Simulation summary

DFT (r2SCAN) run on Al_Si substitutional defect at the coincidence-site interface of tetragonal-phase MoSi2(110) and Ta-terminated WC-structured TaN(0001), energetically preferred site, 0.71 nm² of interface per solute atom, 4:9 surface cells matched at 0.1°, mismatch strain of 2.8% and 2.5% taken up by TaN (remark: an idealized interface, with no sites tried inside the TaN) finished: minimum Al-Si distance from the solute = 2.55 Å, minimum Al-Mo distance from the solute = 2.63 Å, minimum Al-Ta distance from the solute = 2.72 Å, q_Bader of the Al solute = 1.78 e, atomic volume of the Al solute (Voronoi) = 14.7 Å3